At the r2SCAN+U shifted to the HSE06 gap level, barium chromium neptunium oxide (Ba3Cr2NpO9) (space group P-3m1) shows a no(589 nm) of 2.38 and a refractive index along the c axis at 589 nm of 2.45. At the r2SCAN+rVV10 shifted to the HSE06 gap level, C12H18Cl4N4Zn (space group P-1) shows a n(589 nm) at 27° from the a axis of 1.69, an index of refraction at 589 nm along a principal axis tilted 12° from b of 1.73 and a refractive index n for 589 nm light polarised at 33° to the c axis of 1.87. According to r2SCAN shifted to the HSE06 gap, CdSiTeO6 (space group P-31c) has a no(589 nm) of 1.92 and a refractive index along the c axis at 589 nm of 1.84. According to r2SCAN shifted to the HSE06 gap, calcium beryllium niobium nitride (CaBeNbN3) (space group P21/m) has a refractive index n for 589 nm light polarised at 30° to the c axis of 2.71, a n(589 nm) at 45° from the a axis of 3.18 and a RI at 589 nm (along b) of 3.72. At the r2SCAN+rVV10 shifted to the HSE06 gap level, C10H4Br4N2 (space group Cc) shows a n(589 nm) at 15° from the a axis of 1.75, a RI at 589 nm (along b) of 2.00 and a refractive index n for 589 nm light polarised at 42° to the c axis of 2.08. At the r2SCAN+U shifted to the HSE06 gap level, W2(PO4)3 (space group P21/c) shows a refractive index along the a axis at 589 nm of 1.92, a RI at 589 nm (along b) of 1.95 and a refractive index along c* at a wavelength of 589 nm of 2.00. At the r2SCAN+rVV10 shifted to the HSE06 gap level, barium palladium selenide (Ba6PdSe5) (space group C2/m) shows a refractive index (589 nm, nearly ⊥ bc plane) of 2.88, a RI at 589 nm (along b) of 2.90 and a refractive index n for 589 nm light polarised at 7° to the c axis of 2.91. At the r2SCAN shifted to the HSE06 gap level, sodium zirconium oxide (Na6ZrO5) (space group I4mm) shows a no(589 nm) of 1.74 and a refractive index along the c axis at 589 nm of 1.73. According to r2SCAN+rVV10 shifted to the HSE06 gap, sodium silver cadmium chloride (NaAgCdCl4) (space group Imma) has a refractive index along the a axis at 589 nm of 1.80, a RI at 589 nm (along b) of 1.80 and a refractive index along the c axis at 589 nm of 1.82. At the r2SCAN shifted to the HSE06 gap level, ordered Sr0.5Ca0.5CO3 (space group C2/c) shows a refractive index n for 589 nm light polarised at 29° to the c axis of 1.53, a RI at 589 nm (along b) of 1.70 and a n(589 nm) at 49° from the a axis of 1.70. At the r2SCAN shifted to the HSE06 gap level, strontium actinium hafnium oxide (SrAc2HfO6) (space group R3) shows a no(589 nm) of 2.01 and a refractive index along the c axis at 589 nm of 1.98. At the r2SCAN shifted to the HSE06 gap level, SrMoN3 (space group P1) shows a refractive index n for 589 nm light polarised at 47° to the c axis of 3.01, an index of refraction at 589 nm along a principal axis tilted 29° from b of 2.83 and a n(589 nm) at 13° from the a axis of 3.49. At the r2SCAN shifted to the HSE06 gap level, Rb4Mo5O15(SeO3)2·2H2O (space group C2) shows a n(589 nm) at 43° from the a axis of 1.91, a RI at 589 nm (along b) of 1.93 and a refractive index n for 589 nm light polarised at 24° to the c axis of 1.98. At the r2SCAN+rVV10 shifted to the HSE06 gap level, AlCl4 (space group C2/m) shows a n(589 nm) nearly ⊥ ab of 1.64, a RI at 589 nm (along b) of 1.65 and a n(589 nm) at 9° from the a axis of 1.75. At the r2SCAN+U shifted to the HSE06 gap level, FeV2(PO4)3 (space group P-1) shows a refractive index n for 589 nm light polarised at 24° to the c axis of 0.78, a n(589 nm) at 45° from the a axis of 1.43 and an index of refraction at 589 nm along a principal axis tilted 50° from b of 1.67. According to r2SCAN+rVV10 shifted to the HSE06 gap, UHSe2 (space group R3m) has a no(589 nm) of 3.21 and a refractive index along the c axis at 589 nm of 3.13. According to r2SCAN+U shifted to the HSE06 gap, strontium nickel oxide (SrNiO3) (space group P63mc) has a no(589 nm) of 2.44 and a refractive index along the c axis at 589 nm of 2.75. According to r2SCAN+rVV10 shifted to the HSE06 gap, rubidium neodymium yttrium selenide (Rb2NdYSe4) (space group P2/m) has a refractive index along c* at a wavelength of 589 nm of 2.31, a RI at 589 nm (along b) of 2.47 and a refractive index along the a axis at 589 nm of 2.47. At the r2SCAN shifted to the HSE06 gap level, Cu2O(SeO3) (space group P21/c) shows a refractive index n for 589 nm light polarised at 19° to the c axis of 2.08, a RI at 589 nm (along b) of 2.10 and a n(589 nm) at 19° from the a axis of 2.11. At the r2SCAN shifted to the HSE06 gap + SOC level, Bi3NF6 (space group Pbcm) shows a refractive index along the a axis at 589 nm of 2.07, a RI at 589 nm (along b) of 2.18 and a refractive index along the c axis at 589 nm of 2.05. According to r2SCAN shifted to the HSE06 gap, lithium barium gadolinium sulfide (LiBaGdS3) (space group Cmcm) has a refractive index along the a axis at 589 nm of 2.42, a RI at 589 nm (along b) of 2.34 and a refractive index along the c axis at 589 nm of 2.37. According to r2SCAN shifted to the HSE06 gap + SOC, PbAl2(SeO3)4 (space group P1) has an index of refraction at 589 nm along a principal axis tilted 21° from b of 1.88, a refractive index n for 589 nm light polarised at 34° to the c axis of 1.98 and a n(589 nm) at 31° from the a axis of 2.01. According to r2SCAN+rVV10 shifted to the HSE06 gap, C4S6 (space group P21/c) has a n(589 nm) at 23° from the a axis of 2.51, a refractive index n for 589 nm light polarised at 42° to the c axis of 2.53 and a RI at 589 nm (along b) of 3.02. According to r2SCAN+rVV10 shifted to the HSE06 gap, Ba3CeS7 (space group Imm2) has a refractive index along the a axis at 589 nm of 2.82, a RI at 589 nm (along b) of 2.87 and a refractive index along the c axis at 589 nm of 2.86. According to r2SCAN shifted to the HSE06 gap, ZnPdP2O7 (space group Imma) has a refractive index along the a axis at 589 nm of 1.87, a RI at 589 nm (along b) of 1.94 and a refractive index along the c axis at 589 nm of 2.00. At the r2SCAN shifted to the HSE06 gap + SOC level, SrPbBr2F2 (space group P4mm) shows a no(589 nm) of 2.13 and a refractive index along the c axis at 589 nm of 2.01. At the r2SCAN shifted to the HSE06 gap level, double perovskite Ca3OsO6 shows a n(589 nm) at 52° from the a axis of 0.35, a RI at 589 nm (along b) of 1.45 and a refractive index n for 589 nm light polarised at 17° to the c axis of 2.99. At the r2SCAN shifted to the HSE06 gap + SOC level, Bi14O20(SO4) (space group Cm) shows a n(589 nm) nearly ⊥ ab of 2.38, a n(589 nm) at 4° from the a axis of 2.39 and a RI at 589 nm (along b) of 2.41. At the r2SCAN shifted to the HSE06 gap level, NaZn(SO4)F (space group C2/c) shows a n(589 nm) at 8° from the a axis of 1.59, a n(589 nm) nearly ⊥ ab of 1.60 and a RI at 589 nm (along b) of 1.60. According to r2SCAN shifted to the HSE06 gap, Na3(H2SO4)(HSO4)3 (space group P1) has a refractive index n for 589 nm light polarised at 43° to the c axis of 1.51, an index of refraction at 589 nm along a principal axis tilted 36° from b of 1.52 and a refractive index n for 589 nm light polarised at 55° to the c axis of 1.56. According to r2SCAN+rVV10 shifted to the HSE06 gap, NH4Sn(SO4)F (space group P21/c) has a RI at 589 nm (along b) of 1.67, a refractive index n for 589 nm light polarised at 8° to the c axis of 1.72 and a refractive index (589 nm, nearly ⊥ bc plane) of 1.73. At the r2SCAN+rVV10 shifted to the HSE06 gap level, ordered CrSI0.5Br0.5 (space group Pmm2) shows a refractive index along the a axis at 589 nm of 3.10, a RI at 589 nm (along b) of 3.54 and a refractive index along the c axis at 589 nm of 2.80.